Computed values

When the (31-2) surface of Ta3V7Si6 [Cm] is calculated with r2SCAN, the E_surf is 2.56 J/m^2.